When a substitutional carbon impurity at the nitrogen site (next to 3 Nb and 3 Ta) in trigonal TaNbVN3 (tantalum niobium vanadium nitride) [P3m1] (16.7% C) is calculated with hybrid DFT (HSE06), the electronic density of states near the Fermi level (within about 0.4 eV) is 0.202 states/eV per atom.

We ran WC+SOC on tetragonal Ba2Al intermetallic [I4/mmm] and found that its electronic density of states near the Fermi level (within about 0.4 eV) is 0.925 states/eV per atom.

We ran DFT (r2SCAN) on 6H-BaRuO3 and found that its electronic density of states near the Fermi level (within about 0.4 eV) is 0.645 states/eV per atom.

We ran r2SCAN-L on Ca substituting for Mg in MgLaY [I4mm] (1 in 9) and found that its electronic density of states near the Fermi level (within about 0.4 eV) is 1.256 states/eV per atom.

When the neutral selenium self-interstitial in monoclinic Sc8Se3S4 [C2/m] (30-atom cell) is calculated with r2SCAN+SOC, the electronic density of states near the Fermi level (within about 0.4 eV) is 0.493 states/eV per atom.

We ran OFR2 on a substitutional rhodium impurity at the cobalt site (6-fold site) in hexagonal Co2Al5 intermetallic [P6_3/mmc] (1 in 8) (remark: doubtful: the average over energy may be far from the value at the Fermi level itself, and can even change the other way) and found that its electronic density of states near the Fermi level (within about 0.4 eV) is 0.265 states/eV per atom.

We ran DFT (LDA) on a substitutional carbon impurity at the boron site in CrB-type NiB (25% C) and found that its electronic density of states near the Fermi level (within about 0.4 eV) is 0.434 states/eV per atom.

We ran DFT (LDA) on Zn substituting for Pt (site 2 of 2) in Pt3Si [Pnma] (1 in 24) and found that its electronic density of states near the Fermi level (within about 0.4 eV) is 0.338 states/eV per atom.

We ran r2SCAN+SOC on a neutral Sr vacancy in Sr2Pt4Zn3In [P-4m2] (30-atom cell) and found that its electronic density of states near the Fermi level (within about 0.4 eV) is 0.310 states/eV per atom.

When trigonal SrMgAl2Si2 (strontium magnesium aluminum silicide) [P-3m1] is calculated with WC, the electronic density of states near the Fermi level (within about 0.4 eV) is 0.302 states/eV per atom.

When a substitutional carbon impurity at the phosphorus site (4-fold site) in tetragonal LaCu4P3 (lanthanum copper phosphide) [P4/mmm] (1 in 12) is calculated with r2SCAN+D4, the electronic density of states near the Fermi level (within about 0.4 eV) is 0.333 states/eV per atom.

We ran DFT-PBEsol on a neutral C vacancy (next to 4 Mo, 1 Ta and 1 W) in TaW2Mo3C3 [Cm] (27-atom cell) and found that its electronic density of states near the Fermi level (within about 0.4 eV) is 0.464 states/eV per atom.

When Cu substituting for Ni in WCoNi2 [I4/mmm] (1 in 18) is calculated with DFT-PBEsol, the electronic density of states near the Fermi level (within about 0.4 eV) is 0.861 states/eV per atom.

When tetragonal ScPd2Ag intermetallic [P4/mmm] is calculated with DFT-PBEsol (remark: doubtful: the average over energy may be far from the value at the Fermi level itself, and can even change the other way), the electronic density of states near the Fermi level (within about 0.4 eV) is 0.477 states/eV per atom.

We ran HSE12s on a substitutional strontium impurity at the barium site in tetragonal Ba2IrPt3Ge4 (barium iridium platinum germanide) [P-4m2] (1 in 8) and found that its electronic density of states near the Fermi level (within about 0.4 eV) is 0.414 states/eV per atom.

When a substitutional iron impurity at the cobalt site in tetragonal Sc3CoPd2 intermetallic [P4/mmm] (1 in 4) is calculated with DFT (r2SCAN), the electronic density of states near the Fermi level (within about 0.4 eV) is 0.552 states/eV per atom and the spin polarisation of the electronic states near the Fermi level is 2.72 %.